Within optB88-vdW, $\mathrm{V_{Te}}^{×}$ (site 4 of 5) in ordered PtS$_{0.2}$Se$_{0.8}$Te (P3m1, #156) (cell size N$_{atoms}$ = 45) is found to have a density of states N(E) averaged over approximately E$_{F}$ ± 0.4 eV of 0.367 states/eV per atom. Within DFT-LDA, D022 TaPd$_{3}$ (I4/mmm, #139) is found to have a density of states N(E) averaged over approximately E$_{F}$ ± 0.4 eV of 0.406 states/eV per atom. $\mathrm{Ca_{Ru}}$ in B2 ruthenium monosilicide (1 out of 16) was studied in GGA-PBEsol, where its density of states N(E) averaged over approximately E$_{F}$ ± 0.4 eV equals 0.252 states/eV per atom. $\mathrm{C_{N}}$ (site 2 of 2) in Hf$_{2}$Ti$_{3}$N$_{4}$ (P-3m1, #164) (1 out of 16) was studied in HSE12, where its density of states N(E) averaged over approximately E$_{F}$ ± 0.4 eV equals 0.278 states/eV per atom.